Simulation summary

With HSE06+D3(BJ), we obtain for a sheet of V3Te2 (I4/mmm) (3 layers) a density of states within about 0.2 eV of the Fermi energy of 0.553 states/eV per atom. With r2SCAN meta-GGA, we obtain for the Hf2CrRh(110) surface (P4/mmm) (4.5-Å-thick slab) a density of states within about 0.2 eV of the Fermi energy of 0.750 states/eV per atom, a spin polarization near the Fermi level of -34.78 % and a largest local magnetic moment (spin contribution) of 3.227 Bohr magnetons.